{"compound": "Cr at the Σ19 (116)[1-10] symmetric tilt grain boundary in bcc Mo", "system": "substituting for Mo 2.3 Å from the boundary plane, one solute atom per 0.61 nm²", "method": "r²SCAN", "remark": "this method missed its lab check", "impurity segregation energy with respect to the substitutional position in bulk Mo (negative = attractive) [eV]": -0.14}